Simulation summary

MgTiIr4Zn2 (P4/mmm) / r2SCAN / formation energy per atom: -0.5 eV atom⁻¹
V6InGa (Pm-3) / r2SCAN / normalized volume derivative of the magnetic moment, (V/M)(dM/dV): 2.32 / bulk modulus B: 121 GPa
SrLa8Co2 (C2/m) / r2SCAN / average volume of strontium atoms by Bader partitioning: 26.8 Å3 / average volume of lanthanum atoms by Bader partitioning: 35.9 Å3 / average volume of cobalt atoms by Bader partitioning: 26.2 Å3
FrNpSe3 (Pm-3m) / r²SCAN+rVV10 / density of states at the Fermi level with spin-orbit coupling: 0.52 per eV per atom
Hf4AlC2 (Cmcm) / r2SCAN / 450 nm reflectance: 43 % / 550 nm reflectance: 41 % / 633 nm reflectance: 44 % / 650 nm reflectance: 44 %
ReNCl4 (rhenium nitride tetrachloride) (I4) / r²SCAN+rVV10 / NN Re–N separation: 1.67 Å / NN Re–Cl separation: 2.29 Å
C7H8CuIN2O2 (P-1) / r²SCAN+rVV10 / ΔE(VB1–VB2): 0.15 eV
WFe2B4 (Immm) / r2SCAN / nearest-neighbour spacing d(B–B): 1.78 Å / NN Fe–B separation: 2.10 Å / NN W–B separation: 2.34 Å
Ba6P2BrCl3 (C2/m) / r²SCAN+rVV10 / computed E_gap: 0.0 eV
Ba4Nb2O9 (P-3m1) / r2SCAN / average volume of barium atoms by Bader partitioning: 24.9 Å3 / average volume of niobium atoms by Bader partitioning: 9.2 Å3 / average volume of oxygen atoms by Bader partitioning: 15.2 Å3
HfPdAuZn (F-43m) / r2SCAN / unscreened plasma energy of the conduction electrons: 5.70 eV / lowest-energy plasmon: 12.67 eV / Q_LSP (−ε′/ε″) at 633 nm: 1.1 / solar energy absorption of an opaque layer: 35 % / fraction of daylight transmitted by a 10-nm-thick film: 55 % / average interband ε₂ between 800 and 2500 nm: 41
MgRhPdSn (F-43m) / r2SCAN / density of states at the Fermi level with spin-orbit coupling: 0.55 per eV per atom